* BaCa2LaAg4 (R-3m, #166), Ba-site K, 1 in every 4 substituted: r2SCAN meta-GGA substitution energy 1.00 eV
* Cs2SrSe2O8 (R-3m): PBE0 calculated band gap 6.84 eV
* In2AlN3 (R3, #146), neutral Cu interstitial defect, simulation box of 24 atoms: r2SCAN meta-GGA calculated widest gap near the Fermi level 0.891 eV, calculated gap between filled and empty levels 0.000 eV
* Hf5ScRu4Ni2 (I4/mmm): HSE06 hybrid DFT volume 16.5 Å³/atom
* ZnAl3 (P4/mmm), (110) surface, 4.0 Å film: rMS-RPBEl calculated band gap 0.00 eV
* SrCaZn2Si2 (P-3m1): PET-OMat-S (machine-learned potential) lowest optical phonon at the zone centre (negative if imaginary) 91.33 cm⁻¹
* LaAg2Sn2 (I4/mmm, #139), neutral Sn vacancy defect, simulation box of 25 atoms: DFT (PBEsol) density of states within about 0.4 eV of the Fermi level 0.386 states/eV per atom
* LaY2IrO7 (Cmcm, #63): SevenNet-0 (machine-learned potential) formation energy -2.71 eV/atom
* ordered Hf0.5Zr0.5TaSi (I4mm, #107): HSE06 hybrid DFT calculated band gap 0.00 eV
* (110) MnFe2Ga surface (Fm-3m, #225), thickness t = 6.0 Å: HSE06 hybrid DFT (remark: not the ground state) net magnetic moment 2.33 μB/atom
* (10-10) V2ZnN surface (P63/mmc, #194), thickness t = 9.9 Å: HISS calculated band gap 0.00 eV
* Cd6HgTe7 (R3m, #160), neutral Cd vacancy defect (site 5 of 6), supercell size: 42 atoms, reference: pure elements: MACE-MPA-0+D3(BJ) (machine-learned potential) formation energy 1.62 eV
* Al3PAsSb (P3m1, #156), As-site Si (site 1 of 2), 1 in every 8 substituted: HSE06 hybrid DFT calculated gap between filled and empty levels 0.000 eV
* MgRuAs (Pnma, #62), neutral As vacancy defect, supercell size: 24 atoms, reference: pure elements: r2SCAN meta-GGA formation energy 2.89 eV
* Sr2Ag3AlSn4 (P-4m2), neutral Sn vacancy (site 3 of 3), 30-atom cell: r2SCAN meta-GGA mean outward shift of the defect site's first shell of neighbours -0.313 Å, largest shift of a host atom 0.777 Å
* Ti3NbNiCu3 (Pmm2, #25): SevenNet-0 (machine-learned potential) volume 14.4 Å³/atom
* CdZn3O4 (Pm), neutral Cd vacancy (site 1 of 2), 32-atom cell, from the pure elements: r2SCAN+D3(BJ) (remark: doubtful: it includes the strain energy of another functional's geometry) formation energy 5.24 eV
* (010) InSb2Se surface (P-1, #2), thickness t = 7.0 Å: MS-PBEl electron affinity 3.56 eV
* CsPtF6, (11-20) thin film, around 8 Å in thickness, indices relative to the ordered structure's axes: HISS+SOC density of states within about 0.2 eV of the Fermi level 0.702 states/eV per atom
* GeSbTe3 (R-3, #148), atomically thin sheet, layer count 2: HISS calculated smallest direct gap 1.349 eV
* Pt2ZnGa2 (P-3m1), Ag substituting for Pt, 5.56% Ag: r2SCAN meta-GGA lattice constant a 4.249 Å, lattice constant c 5.192 Å, mean distance from the doped site to its 11 nearest neighbours 2.765 Å, change in volume per atom 0.518 %
* HgSe (P42/mnm), Ag substituting for Hg, 1 in 16: MS1 (remark: doubtful) net spin moment of the cell 0.499 μB, largest spin moment on one atom 0.053 μB
* AlB2P3 (P63mc, #186): DD-r2SCANH calculated widest gap near the Fermi level 0.952 eV, calculated gap between filled and empty levels 0.952 eV
* (010) Pd4AuIn surface (C2/m, #12), thickness t = 7.8 Å: r2SCAN meta-GGA (remark: doubtful) density of states within about 0.2 eV of the Fermi level 0.602 states/eV per atom